Computed values

When Ge₃AsP₂ in C2/m, no. 12 is calculated with r2SCAN+rVV10, the average Bader volume of Ge is 18.2 Å^3, the average Bader volume of As is 27.0 Å^3 and the average Bader volume of P is 25.9 Å^3.
When Zr₂CuIn in I4/mmm, no. 139 is calculated with r2SCAN, the average Bader volume of Zr is 18.9 Å^3, the average Bader volume of Cu is 16.3 Å^3 and the average Bader volume of In is 23.6 Å^3.
We ran r2SCAN+rVV10 on defect chalcopyrite ZnGa₂Te₄ and found that its average Bader volume of Zn is 17.1 Å^3, its average Bader volume of Ga is 18.0 Å^3 and its average Bader volume of Te is 39.3 Å^3.
When Ba3YIn4 in P4/mmm is calculated with r2SCAN, the average Bader volume of Ba is 30.7 Å^3, the average Bader volume of Y is 19.6 Å^3 and the average Bader volume of In is 42.5 Å^3.
We ran r2SCAN on Pd8Zn2Al in C2/m and found that its average Bader volume of Pd is 16.3 Å^3, its average Bader volume of Zn is 11.1 Å^3 and its average Bader volume of Al is 7.1 Å^3.
When RaPdO₃ in P6₃/mmc, no. 194 is calculated with r2SCAN, the average Bader volume of Ra is 27.1 Å^3, the average Bader volume of Pd is 10.8 Å^3 and the average Bader volume of O is 13.4 Å^3.
When SrSn₂GeBr₈ in P2/m, no. 10 is calculated with r2SCAN+rVV10, the average Bader volume of Sr is 19.7 Å^3, the average Bader volume of Sn is 23.5 Å^3, the average Bader volume of Ge is 17.8 Å^3 and the average Bader volume of Br is 39.5 Å^3.
When Sr₂Ag₂Al₃ in C2/m, no. 12 is calculated with r2SCAN, the average Bader volume of Sr is 21.4 Å^3, the average Bader volume of Ag is 30.5 Å^3 and the average Bader volume of Al is 21.5 Å^3.
When Ti₂NbNi in P4/mmm, no. 123 is calculated with r2SCAN, the average Bader volume of Ti is 11.3 Å^3, the average Bader volume of Nb is 20.8 Å^3 and the average Bader volume of Ni is 18.0 Å^3.
When Y₆MnGe₂S₁₄ in P3, no. 143 is calculated with r2SCAN, the average Bader volume of Y is 14.6 Å^3, the average Bader volume of Mn is 10.9 Å^3, the average Bader volume of Ge is 11.8 Å^3 and the average Bader volume of S is 26.1 Å^3.
We ran r2SCAN on Mg₂Cu₂Zn in C2/c, no. 15 and found that its average Bader volume of Mg is 6.5 Å^3, its average Bader volume of Cu is 22.2 Å^3 and its average Bader volume of Zn is 21.0 Å^3.
When K₃Bi₂V₃O₁₂ in C2/c, no. 15 is calculated with r2SCAN, the average Bader volume of K is 19.4 Å^3, the average Bader volume of Bi is 18.5 Å^3, the average Bader volume of V is 7.6 Å^3 and the average Bader volume of O is 16.5 Å^3.
When EuIr₄In₂Ge₄ in I4̄2m, no. 121 is calculated with r2SCAN, the average Bader volume of Eu is 19.6 Å^3, the average Bader volume of Ir is 21.6 Å^3, the average Bader volume of In is 19.0 Å^3 and the average Bader volume of Ge is 16.5 Å^3.
When RbHgRhCl6 in P312 is calculated with r2SCAN+rVV10, the average Bader volume of Rb is 28.5 Å^3, the average Bader volume of Hg is 20.4 Å^3, the average Bader volume of Rh is 13.1 Å^3 and the average Bader volume of Cl is 30.2 Å^3.
When BiMn2SnO6 in P1 is calculated with r2SCAN+U, the average Bader volume of Bi is 17.5 Å^3, the average Bader volume of Mn is 9.3 Å^3, the average Bader volume of Sn is 10.5 Å^3 and the average Bader volume of O is 13.3 Å^3.
When Sr₃PdPt₈ in R3̄m, no. 166 is calculated with r2SCAN, the average Bader volume of Sr is 16.9 Å^3, the average Bader volume of Pd is 19.1 Å^3 and the average Bader volume of Pt is 20.2 Å^3.
We ran r2SCAN on Ba₂Pd₆ZnB in R3̄m, no. 166 and found that its average Bader volume of Ba is 24.4 Å^3, its average Bader volume of Pd is 20.5 Å^3, its average Bader volume of Zn is 15.8 Å^3 and its average Bader volume of B is 6.9 Å^3.
When NbZn13 in C2/m is calculated with r2SCAN, the average Bader volume of Nb is 15.2 Å^3 and the average Bader volume of Zn is 15.5 Å^3.
We ran r2SCAN+rVV10 on Ba₂Y₃S₆ in C2/m, no. 12 and found that its average Bader volume of Ba is 27.4 Å^3, its average Bader volume of Y is 14.8 Å^3 and its average Bader volume of S is 33.1 Å^3.
We ran r2SCAN on Rh₂IrAl₈ in Cm, no. 8 and found that its average Bader volume of Rh is 33.0 Å^3, its average Bader volume of Ir is 36.1 Å^3 and its average Bader volume of Al is 8.5 Å^3.
We ran r2SCAN on Zr₂Co₅B₄ in Fmmm, no. 69 and found that its average Bader volume of Zr is 12.7 Å^3, its average Bader volume of Co is 11.1 Å^3 and its average Bader volume of B is 8.4 Å^3.
We ran r2SCAN on Sr₂AgIn in P2₁/m, no. 11 and found that its average Bader volume of Sr is 24.2 Å^3, its average Bader volume of Ag is 40.4 Å^3 and its average Bader volume of In is 48.5 Å^3.
We ran r2SCAN on ScZr₃C₂ in P3̄m1, no. 164 and found that its average Bader volume of Sc is 12.2 Å^3, its average Bader volume of Zr is 20.7 Å^3 and its average Bader volume of C is 15.7 Å^3.
When CaTiTeO₆ in P312, no. 149 is calculated with r2SCAN, the average Bader volume of Ca is 12.4 Å^3, the average Bader volume of Ti is 6.8 Å^3, the average Bader volume of Te is 8.4 Å^3 and the average Bader volume of O is 14.6 Å^3.